DFT results

According to HSE06, the point defect In_Al in orthorhombic CaAuAl2 [Cmcm, orthorhombic] (site fraction 1/16) has an energy of substitution of 0.11 eV.